DFT results

At the WC level, the (100) facet of Ti<sub>2</sub>PbO<sub>5</sub> (Pmmn, No. 59) (5.6 Å slab) (remark: doubtful: it includes the strain energy of another functional's geometry) shows a surface energy of 0.9 J/m2. According to PET-OMat-S (machine-learned potential), the (110) surface of Au8Ag3Ga2 (Cmmm) (7.0 Å film) has a surface energy of 0.7 J/m2. At the DFT-PBEsol level, the (110) facet of InNi<sub>2</sub>U (Fm-3m, No. 225) (9.0 Å slab) shows a surface energy of 1.5 J/m2. According to PET-MAD-S 1.6 (machine-learned potential), the (11-20) surface of VW3CN3 (P3m1) (4.3 Å film) has a surface energy of 2.9 J/m2. At the MACE-MPA-0 (machine-learned potential) level, the (10-10) facet of Sn<sub>2</sub>Ga<sub>3</sub>CoSc<sub>3</sub> (P-62m, No. 189) (6.0 Å slab) shows a surface energy of 0.9 J/m2. At the MS-PBEl level, the (0001) facet of Zn<sub>3</sub>Cu<sub>2</sub>Rh<sub>2</sub> (R-3m, No. 166) (12.0 Å slab) (remark: doubtful: it includes the strain energy of another functional's geometry) shows a surface energy of 1.5 J/m2. At the SevenNet-l3i5 (machine-learned potential) level, the (100) facet of TcKRb<sub>2</sub>O<sub>4</sub> (I-4, No. 82) (12.7 Å slab) shows a surface energy of 0.1 J/m2. At the r2SCAN+D3(BJ)-ATM level, the (100) facet of WV (Cmmm, No. 65) (7.7 Å slab) (remark: doubtful: it includes the strain energy of another functional's geometry) shows a surface energy of 3.8 J/m2. According to TPSS, the (11-20) facet of SrLi<sub>2</sub>Se<sub>2</sub> (P-3m1, No. 164) (8.6 Å slab) (remark: doubtful: it includes the strain energy of another functional's geometry) has a surface energy of 0.5 J/m2. According to DFT-r2SCAN, the (10-10) facet of Al<sub>3</sub>Ni<sub>2</sub>CoZr<sub>3</sub> (P-62m, No. 189) (17.6 Å slab) has a surface energy of 2.2 J/m2. According to DFT-r2SCAN, the (11-20) facet of CsBr (P6<sub>3</sub>/mmc, No. 194) (12.4 Å slab) has a surface energy of 0.2 J/m2. According to DFT-HSE06, the (100) facet of GaAu<sub>2</sub>CaGe (P4/nmm, No. 129) (8.6 Å slab) (remark: doubtful: it includes the strain energy of another functional's geometry) has a surface energy of 0.9 J/m2. According to DFT-r2SCAN, the (100) facet of MoNb<sub>6</sub> (C2/m, No. 12) (5.1 Å slab) has a surface energy of 2.5 J/m2. At the DFT-PBEsol level, the (10-10) facet of Co<sub>3</sub>Ti<sub>2</sub>Si (P6<sub>3</sub>/mmc, No. 194) (8.3 Å slab) shows a surface energy of 3.0 J/m2. According to PET-MAD-S 1.6 (machine-learned potential), the (101) surface of Sc4ZrN4 (I4/m) (11.4 Å film) has a surface energy of 2.1 J/m2. At the PET-MAD-S 1.6 (machine-learned potential) level, the (100) facet of Ba<sub>4</sub>SbI<sub>5</sub> (C2/m, No. 12) (10.1 Å slab) (remark: doubtful) shows a surface energy of 0.1 J/m2. At the DFT-r2SCAN level, the (010) facet of Mo<sub>2</sub>Si<sub>3</sub>C<sub>5</sub> (Imm2, No. 44) (22.9 Å slab) shows a surface energy of 1.6 J/m2. At the SCAN+rVV10 level, the (100) facet of Rh<sub>2</sub>Si (Pnma, No. 62) (10.7 Å slab) (remark: doubtful: it includes the strain energy of another functional's geometry) shows a surface energy of 2.8 J/m2. At the PET-MAD-S 1.6 (machine-learned potential) level, the (010) surface of Ba3WO6 (C2/m) (6.1 Å film) shows a surface energy of 0.7 J/m2. At the DFT-PBEsol level, the (110) surface of Ca5ZnIn4 (P4/mmm) (5.3 Å film) (remark: doubtful: the cells may differ in a second way, such as a distortion that only some of them made, so their differences needn't come from the stated change) shows a surface energy of 0.7 J/m2. According to DFT-PBEsol, the (100) facet of α-UNa<sub>2</sub>O<sub>4</sub> (8.5 Å slab) has a surface energy of 0.5 J/m2. According to SOGGA, the (11-20) facet of ScY<sub>2</sub>N<sub>3</sub> (P-3m1, No. 164) (5.0 Å slab) (remark: doubtful: it includes the strain energy of another functional's geometry) has a surface energy of 2.8 J/m2. According to WC, the (100) facet of Zn<sub>4</sub>CdMgO<sub>6</sub> (C2/m, No. 12) (13.0 Å slab) (remark: doubtful: it includes the strain energy of another functional's geometry) has a surface energy of 1.2 J/m2. At the DFT-HSE06 level, the (001) facet of anticotunnite Li<sub>2</sub>O (14.6 Å slab) shows a surface energy of 0.6 J/m2.